Calculated properties

* PdZn11In [C2/m]: r2SCAN meta-GGA energy width ΔE of the hyperbolic window 0.00 eV, mean imaginary dielectric constant ε₂ due to interband transitions at wavelengths of 800 to 2500 nm 73